Pb3CdSnS5 [R3m], +1% uniaxial strain along [0001] by DFT-r2SCAN => calculated band gap Eg 0.53 eV
H1 Hg1 Sb1 Si1 [P3m1] by DFT-HSE06 => calculated band gap Eg 1.89 eV
Mg4 S3 Te3 Zn2 [P1] by r²SCAN+D3(BJ)-ATM => volume per atom 25.9 Å³ per atom
B2 Cu1 Fe1 Sr1 [I-4m2] by DFT (LDA) (remark: doubtful: it includes the strain energy of another functional's geometry) => enthalpy of formation -0.06 eV per atom
Ca1 N1 P1 Zn1 [P4/nmm], in the unit cell of CaNiPN by HSE03 => density of electronic states g(E) within roughly 0.2 eV on either side of the Fermi level 0.111 states/eV per atom
Sr2Pb4Te5S [C2/m] by DFT-PBEsol => bulk modulus 43 GPa
Cd2 Mg3 O5 [Immm] by DFT-r2SCAN => calculated lowest direct bandgap 2.444 eV
Al1 N2 Sc1 [R3m], in the unit cell of GaAlN2 by DFT-PBEsol => orientationally averaged effective hole mass (harmonic average) 3.063 m0
Cd4Zn3S5Te2 [R3m] by HISS => calculated band gap Eg 0.85 eV
Cu1 Fe2 Pd4 Pt1 [Cmmm] by DFT-HSE06 => magnetization M 1.04 Bohr magnetons per atom
Cd2Zn4TeSSe4 [P1] by PET-OMAD-S (machine-learned potential) => enthalpy of formation -0.60 eV per atom
Pb2 Si1 [I-4m2] by DFT-HSE06 => lowest zone-center optical phonon frequency (negative if imaginary) 16.93 cm⁻¹
Pb5Se4Te [R-3m], +2% biaxial strain in the (0001) plane by SevenNet-0 (machine-learned potential) => lowest zone-center optical phonon frequency (negative if imaginary) 21.72 cm⁻¹
Cu2O3 [Fdd2] by PBEsol0 => calculated band gap Eg 2.41 eV
Au2 Cu2 Mo1 [P-3m1] by DFT-HSE06 => lowest zone-center optical phonon frequency (negative if imaginary) 30.49 cm⁻¹
In2 Pd1 Zr1 [P4/mmm] by PBEsol+SOC => density of electronic states g(E) within roughly 0.2 eV on either side of the Fermi level 0.417 states/eV per atom, ⟨vF⟩ 5.933 10⁵ m/s